formula & space group & system & method & remark & result \\
\hline
Ta5Nb2 & - & (101) film, about 10 Å thick ({710} on the underlying cubic axes), with W for the outermost Ta & hybrid DFT (HSE06) & - & density of states within about 0.2 eV of the Fermi level 0.743 states/eV per atom \\
hafnium zirconium titanium telluride (HfZr₂TiTe₈) & P2/m & freestanding sheet, 2 layers & MVS & doubtful & density of states within about 0.2 eV of the Fermi level 0.202 states/eV per atom \\
Ti₅In₆ intermetallic & Immm & (001) facet, 13.2 Å film & DFT (PBEsol) & - & density of states within about 0.2 eV of the Fermi level 1.117 states/eV per atom \\
BaMgAu2Zn2 & P-3m1 & (10-10) surface, 15.6 Å film & hybrid DFT (HSE06) & - & density of states within about 0.2 eV of the Fermi level 0.381 states/eV per atom \\
Pd₅Ni intermetallic & R32 & (10-10) facet, 4.0 Å film & GAM & - & density of states within about 0.2 eV of the Fermi level 1.676 states/eV per atom; spin polarisation near the Fermi level -68.78 %; largest spin moment on one atom 1.068 μB \\
NbV₆Mo₂ intermetallic & - & thin film exposing the (001) face, about 9 Å thick (on the ordered crystal's own axes), with Cr for the outermost V & DFT (r2SCAN) & - & density of states within about 0.2 eV of the Fermi level 1.130 states/eV per atom \\
SrCa₂Al intermetallic & P4mm & - & rMS-RPBEl & - & density of states within about 0.2 eV of the Fermi level 0.736 states/eV per atom; mean Fermi velocity 4.075 10⁵ m/s \\
aluminum niobium carbide (AlNbC₂) & R-3m & - & HISS & - & density of states within about 0.2 eV of the Fermi level 0.104 states/eV per atom \\